Simulation summary

At the scalar-relativistic LDA level, the N + Co system (two neutral atoms in free space) (lowest-lying state found, measured from the free-atom dissociation limit) (remark: not checked against measurements) shows an interatomic potential at 0.4 Å of 759.0 eV, an interatomic potential at 0.45 Å of 542.1 eV, an interatomic potential at 0.5 Å of 382.2 eV, an interatomic potential at 0.6 Å of 190.6 eV, an interatomic potential at 0.7 Å of 97.97 eV and an interatomic potential at 0.8 Å of 51.49 eV.

At the r2SCAN + harmonic transition-state theory level, a normal Si-Si bond near the interface between nitrided SiO2 and Si(001) (1.2 Å into the Si from interface 1, total charge +1, reaction: Si-H-Si → Si-Si + H on a nearby anion) (remark: one path at one site in one model; only H's modes are counted; no tunnelling; not checked against measurements) shows a deuterium kinetic isotope effect (k_H/k_D) on the forward rate constant at 125 °C of 1.4, a deuterium kinetic isotope effect (k_H/k_D) on the forward rate constant at 400 °C of 1.4, a k_H/k_D for the reverse reaction at 125 °C of 4.7 and a k_H/k_D for the reverse reaction at 400 °C of 2.5.

At the ωB97M-V//ωB97X-D3(BJ) level, the gas-phase dissociation InMe2(OSiH3)⁺ → InMe2⁺ + SiH3O (remark: not checked against measurements) shows a dissociation energy at 0 K of 1.30 eV.

At the DFT-PBEsol level, filled β-Mn-type Mo3NPd2 (at the r2SCAN equilibrium geometry) shows an average carrier speed at the Fermi level of 2.23 ×10⁵ m/s.

At the transition-state theory on ωB97M-V//r2SCAN+rVV10 with a CCSD(T) cluster correction level, the etch step (*Si)2(*SiF)SiF + HF(g) → (*Si)(*SiF)SiF2 + *SiH (HF breaking the Si-Si back bond) on Si(100)-(2×1):F with one F on each dimer atom (periodic surface cell, 1.18 nm² in area) (remark: r2SCAN+rVV10 missed its lab check on barriers) shows a log10 of the gas-surface reaction rate per open site in s⁻¹ at 1 Torr and 25 °C, gas phase as the initial state of -21.2, a log10 of the gas-surface reaction rate per open site in s⁻¹ at 1 Torr and 250 °C, gas phase as the initial state of -10.8, a log10 of the gas-surface reaction rate per open site in s⁻¹ at 1 Torr and 600 °C, gas phase as the initial state of -5.2, a log10 of the unimolecular rate constant in s⁻¹ at 25 °C, adsorbed state to transition state of -17.3, a log10 of the unimolecular rate constant in s⁻¹ at 250 °C, adsorbed state to transition state of -4.7 and a log10 of the unimolecular rate constant in s⁻¹ at 600 °C, adsorbed state to transition state of 2.1.

According to r2SCAN+rVV10 on rev-vdW-DF2 geometries, an ordered monolayer of the thiol C11H22S (R-SH → RS* + H*, R = undec-10-enyl, H* on a surface anion) on alpha-phase Al2O3 with a clean exposed (0001) plane (grafting density 3.41 molecules/nm², 2 per simulation cell) (remark: not checked against measurements) has a per-molecule reaction energy ΔE_r (from the uncoated surface and gaseous reactant, ΔE_r < 0 favorable) of -2.31 eV.

According to ωB97M(2)//PBE0-D3(BJ), the gas-phase reaction Hf(NH2)(NMe2)3 → Hf(NMe2)3 + NH2 (remark: not checked against measurements) has an enthalpy of bond dissociation at 298 K of 447.3 kJ/mol.

At the DFT (r2SCAN) level, O-site vacancy in 1:2 In:Ga amorphous oxide (cation atomic ratio) (mean value over samples) (remark: a learned potential made the glass; not checked against measurements) shows a percolation barrier for migration, referenced to the deepest site, charge +2 of 1.40 eV.

At the r2SCAN+rVV10 level, polar orthorhombic (Pca21) Hf0.5Zr0.5O2 with Ca on 3.12% of the cation sites and compensating vacancies on 1.56% of the O sites ((111) film at 0% biaxial strain, one quasi-random Zr16Hf15CaO63 cell) shows an effective coordination number around Ca of 5.9, an average bond length of Ca of 2.298 Å, an effective coordination number around Hf of 6.7, an average bond length of Hf of 2.129 Å, an effective coordination number around Zr of 6.6 and an average bond length of Zr of 2.143 Å.

According to transition-state theory on r2SCAN+rVV10, dimethylbis(methylcyclopentadienyl)hafnium adsorbed on a-WO3 surface (4.1 OH nm⁻²) representing the native oxide of tungsten (1.46 nm² supercell, gas pressure 10 Pa) (remark: not checked against measurements; one patch of a glass that a learned potential made) has a log₁₀ of the equilibrium fractional surface coverage of the undissociated molecule at 250 °C, reactions excluded of -5.2.

According to LAK ΔSCF on r2SCAN geometries, a Zn atom (neighbours O at 1.94, 1.96, 1.99 and 2.12 Å; nearest metal Zn at 3.07 Å; 2.71 Å from the defect) at interstitial H (charge +1; as a hydroxyl; nearest metals In at 2.6 Å, Zn at 2.7 Å, Zn at 2.7 Å, Zn at 2.7 Å and Ga at 3.3 Å) in InGaZnO4 (amorphous, low density, 5.24 g/cm³) (remark: not checked against measurements; a learned potential made the glass; without the cell's charged background, about 0.2 eV higher per unit of positive charge) has a Zn 2p XPS binding energy shift vs. the mean over Zn atoms in the defect-free film of 0.18 eV.

According to PBEsol on HSE06 geometries, Cu_{Zr} in baddeleyite (zirconium dioxide) (charge +2, spin 3/2, about C1 symmetry, nucleus: O with 3 Zr at 2.08 to 2.16 Å, 6.09 Å from the atom with the most spin) (remark: a lower, rearranged state exists; the ground state is unsure) has a ¹⁷O hyperfine coupling (A_xx + A_yy + A_zz)/3 of -1.77 MHz, a ¹⁷O anisotropic HFCC A_aniso (A∥ = A_iso + 2A_aniso) of -3.92 MHz, a ¹⁷O quadrupolar coupling constant C_Q of -1.44 MHz and a N↑ − N↓ in the atom's Voronoi cell of 0.077 electrons.